Au₂Rb₄O (C2/m)
functional: mBEEF
remark: doubtful: it includes the strain energy of another functional's geometry
E_f: -0.69 eV atom⁻¹

MgRuIrSn (F-43m)
functional: PET-OMat-S (machine-learned potential)
E_f: -0.27 eV atom⁻¹

Al₂RuCo₃Nb₄ (C2)
functional: PET-OMat-S (machine-learned potential)
E_f: -0.24 eV atom⁻¹

Co3Ni3GeSi5 (Pmm2)
functional: GGA-PBEsol
E_f: -0.48 eV atom⁻¹

Ru3Ir (P-6m2)
functional: GGA-PBEsol
E_f: -0.03 eV atom⁻¹

TaIrCu2Ni2 (Imm2)
functional: MS-PBEl
E_f: -0.20 eV atom⁻¹

CuPt₃ (R3̄m)
functional: GGA-PBEsol
E_f: -0.07 eV atom⁻¹

BiSb₃S₂Se₂Te₂ (Pm)
functional: r2SCAN+D3(BJ)
E_f: -0.26 eV atom⁻¹

Au3Ag2CuIn2 (Cm)
functional: r²SCAN
E_f: 0.03 eV atom⁻¹

ScNa₂SbS₄ (P2/m)
functional: WC
E_f: -1.25 eV atom⁻¹

ordered TaSe₁.₇₅S₀.₂₅ (Cm)
functional: MS-PBEl
remark: doubtful: it includes the strain energy of another functional's geometry
E_f: -0.72 eV atom⁻¹

NbCrS5 (P21/m), sheet, 1 layer
functional: r2SCAN+rVV10
E_f: -0.95 eV atom⁻¹

chalcopyrite cadmium tin arsenide (I4̄2d)
functional: r²SCAN
E_f: -0.21 eV atom⁻¹
observed: formation enthalpy -60.7 kJ/mol

CoGaGe (F-43m)
functional: PET-OMat-S (machine-learned potential)
E_f: -0.16 eV atom⁻¹

FeSrO₆I (P312)
functional: GGA-PBEsol
remark: not the ground state
E_f: -1.37 eV atom⁻¹

Fe3As (P63/mmc)
functional: r2SCAN+rVV10
remark: doubtful: it includes the strain energy of another functional's geometry
E_f: -0.04 eV atom⁻¹

AgAu₄Pt (Cmc2₁)
functional: HSE
remark: doubtful: it includes the strain energy of another functional's geometry
E_f: -0.01 eV atom⁻¹

Zr2Nb2Ta4Si3Ge (I4mm)
functional: MACE-MPA-0 (machine-learned potential)
E_f: -0.56 eV atom⁻¹

SnCaSrO₄ (Cmcm)
functional: r²SCAN
E_f: -2.63 eV atom⁻¹

Cu₂CaO₃ (Pmmn)
functional: GGA-PBEsol
E_f: -1.44 eV atom⁻¹

Al₅NiSc₃ (P6̄2m)
functional: optB86b-vdW
remark: doubtful: it includes the strain energy of another functional's geometry
E_f: -0.58 eV atom⁻¹

Cd2ZnHg5S2Te6 (Cm)
functional: SOGGA11
E_f: -0.34 eV atom⁻¹

GaMg₂ (P6₃/mmc)
functional: MS2
E_f: -0.06 eV atom⁻¹
observed: GaMg2 (P-62c): formation enthalpy -27.2 kJ/mol (derived from measured fusion and liquid mixing enthalpies, fusion and mixing calorimetry)

La₆Mg₄BC (C2/m)
functional: GGA-PBEsol
E_f: -0.01 eV atom⁻¹